Computed values

At the transition-state theory on rev-vdW-DF2//r²SCAN+rVV10 (no better than guessing on published processes) level, the initial uptake of tetrakis(dimethylamido)hafnium after the inhibitor 3-hexyne (100 Pa; a layer with a one-molecule gap in each cell wherever it stays) on bare W(110) vs. methylated a-SiO$_2$ as a SiOCH model (2.8 nm⁻² Si-CH$_3$, 1.4 nm⁻² OH) (partial pressure of the precursor: 10 Pa) (remark: this method missed its lab check on sticking probabilities; first steps on ideal surfaces, not a film's selectivity; one patch of a glass that a learned potential made; the slab may have a lower form; this approach missed its lab check on selectivity; uptake on SiOCH may be too high; uptake on W(110) is rough) shows a log10 of the uptake rate on W(110) over that on SiOCH (150 °C) of -10.4, a log10 of the uptake rate on W(110) over that on SiOCH (250 °C) of -10.5 and a log10 of the uptake rate on W(110) over that on SiOCH (350 °C) of -10.5.